Computed values

| Crystal | Space group | Functional | Result |
|---|---|---|---|
| NH<sub>4</sub>InCl<sub>3</sub> | P1 | r2SCAN+rVV10 | nearest neighbours (N–H) 1.02 Å; nearest neighbours (H–Cl) 2.22 Å; nearest neighbours (In–Cl) 2.46 Å |
| Sr2IrZn2 | C2/m | r²SCAN | nearest neighbours (Ir–Zn) 2.51 Å; nearest neighbours (Sr–Zn) 3.12 Å |
| TaNbWMn | P4mm | r²SCAN | nearest neighbours (Nb–Mn) 2.69 Å; nearest neighbours (Ta–Mn) 2.69 Å; nearest neighbours (Nb–W) 2.76 Å |
| Mg2Al2Se4S | P-3m1 | r2SCAN+rVV10 | nearest neighbours (Al–Se) 2.28 Å; nearest neighbours (Mg–Se) 2.64 Å; nearest neighbours (Mg–S) 2.66 Å |